Formula	Space group	Theory	Result
SrCa3Pt2	#26	r²SCAN	mean atoms-in-molecules (AIM) basin volume for Sr 21.7 Å³; mean atoms-in-molecules (AIM) basin volume for Ca 15.9 Å³; mean atoms-in-molecules (AIM) basin volume for Pt 46.7 Å³
Sc6Rh5Ir	#65	r²SCAN	occupation n_3d per Sc atom 1.8; Sc 3d-band center vs. EF (occupied states) -2.80 eV; occupation n_4d per Rh atom 8.4; Rh 4d-band center vs. EF (occupied states) -2.96 eV; occupation n_5d per Ir atom 8.1; Ir 5d-band center vs. EF (occupied states) -3.17 eV
ScMg4Pt15	#123	r²SCAN	avg. Bader charge (Sc) 1.71 e; avg. Bader charge (Mg) 1.66 e; avg. Bader charge (Pt) -0.56 e
Na2V3F8	#12	r²SCAN+U	atomic volume 14 Å^3/atom
Fr2KAuF6	#225	r²SCAN	electron DOS effective mass 24 m_e; effective density of states in the conduction band at room temperature 2.9e+21 cm⁻³; energy separation to the next conduction band of the same spin 0.00 eV; hole density-of-states effective mass 35 m_e; Nv at room temperature 5.2e+21 cm⁻³; ΔE to next VB (same spin) 0.00 eV
Mn2VSbO6	#14	r²SCAN+U shifted to the HSE06 gap	photon energy at which the direct absorption coefficient reaches 1 μm⁻¹ 3.26 eV; calculated energy difference ΔE (absorption onset minus band gap) 0.13 eV; photon energy at which the direct absorption coefficient reaches 10 μm⁻¹ 3.31 eV; direct contribution to the absorption coefficient at 589 nm 0.00 per μm; ideal PCE at 0.5 μm absorber thickness (direct transitions only) 1.4 %
Na2UTe2O10	#12	r²SCAN	electron effective mass along b 6.8 m_e
Ni8In2Se	#123	r²SCAN	elastic constant C11 232 GPa; elastic constant C12 140 GPa; elastic constant C13 138 GPa; elastic constant C33 229 GPa; elastic constant C44 83.3 GPa; elastic constant C66 84.9 GPa
Rb3K3PuBr8	#166	r²SCAN+rVV10	electron effective mass m* 0.39 m_e
Pd2Br5Cl	#38	HSE06	calculated VBM–CBM gap 0.0 eV
MoCrMnGa	F-43m	r²SCAN	CIELAB lightness 77; CIELAB a* 2; b* value 0.00; CIELAB chroma C* 2
Mn3Fe	#38	r²SCAN	E_f 0.1 eV per atom